Computed values

| Formula | Space group | Theory | Electron-phonon coupling λ |
|---|---|---|---|
| Ti8CN7 | #225 | linear response in r2SCAN | 0.63 |